First-principles data

CoNi3Si8 (space group Pm-3m), neutral Si vacancy, 24-atom cell
functional: PBE
D(E) averaged from about 0.4 eV below to about 0.4 eV above E$_{F}$: 0.278 states/eV per atom

InAg$_{3}$ (space group P$\bar{6}$m2), Au$_{\mathrm{Ag}}$ (next to 9 Ag and 3 In), dopant: Au, 8.33%
functional: PBE
remark: doubtful
D(E) averaged from about 0.4 eV below to about 0.4 eV above E$_{F}$: 0.244 states/eV per atom

ReMoS$_{3}$Te (space group P3m1)
functional: PBE+D3(BJ)
D(E) averaged from about 0.4 eV below to about 0.4 eV above E$_{F}$: 0.320 states/eV per atom

MoWN$_{2}$ (space group P3m1), O$_{\mathrm{N}}$ (site 4 of 4), 1 in every 16 substituted
functional: r²SCAN+rVV10
D(E) averaged from about 0.4 eV below to about 0.4 eV above E$_{F}$: 0.391 states/eV per atom

Si$_{3}$C$_{2}$Ge (space group Imm2), N$_{\mathrm{C}}$, dopant: N, 25%
functional: r²SCAN+rVV10
D(E) averaged from about 0.4 eV below to about 0.4 eV above E$_{F}$: 0.139 states/eV per atom

HfMoS$_{4}$ (space group P$\bar{6}$m2)
functional: PBE
D(E) averaged from about 0.4 eV below to about 0.4 eV above E$_{F}$: 0.154 states/eV per atom

Ba2CoWO6 (space group Fm-3m), neutral Ba vacancy, 30-atom cell
functional: r²SCAN+rVV10
remark: doubtful
D(E) averaged from about 0.4 eV below to about 0.4 eV above E$_{F}$: 0.200 states/eV per atom
spin polarization near E$_{F}$: -97.72 %

SnSiGe$_{2}$ (space group P3m1), Nb$_{\mathrm{Sn}}$, +2% (0001) epitaxial strain, dopant fraction 1/9
functional: r²SCAN
D(E) averaged from about 0.4 eV below to about 0.4 eV above E$_{F}$: 0.144 states/eV per atom